{"compound": "Pd3AuB", "space_group": "Amm2, #38", "method": "r²SCAN", "real part ε_1 of the complex permittivity for 633 nm light": -4.6, "imaginary part of the dielectric constant at a wavelength of 633 nm": 14}